First-principles data

Ti4Mn3Pt (space group Pmmm) was studied in DFT (r2SCAN), where its abs(m_spin) on Ti (SOC) equals 0.47 μB and its net spin moment with SOC equals 0.84 μB per formula unit.

Within DFT (r2SCAN), Pd2TiMg (space group No. 225) is found to have a shear modulus of 42.6 GPa, a Young's modulus E of 116 GPa, a Poisson's ratio σ of 0.36, a mass per unit volume of 7.57 g cm⁻³, a hydrostatic bulk modulus of 139 GPa and a universal anisotropic index of 1.0.

InPtCu2 (space group No. 123) was studied in DFT (r2SCAN), where its shear modulus equals 47.8 GPa, its Young's modulus E equals 130 GPa, its Poisson's ratio σ equals 0.36, its mass per unit volume equals 12.4 g cm⁻³, its hydrostatic bulk modulus equals 156 GPa and its universal anisotropic index equals 0.69.

GaAu2Ca (space group No. 194) was studied in DFT (r2SCAN), where its Drude plasma energy ħΩ_p equals 5.64 eV, its Fermi velocity vF (rms) equals 8.28 ×10⁵ m/s, its product of electrical resistivity ρ and carrier mean free path λ equals 13.7 ×10⁻¹⁶ Ω m², its lowest Drude plasma frequency equals 3.93 eV, its maximum plasma energy ħω_p equals 6.32 eV and its resistivity scaling figure of merit ρλ for the best axis equals 11.4 ×10⁻¹⁶ Ω m².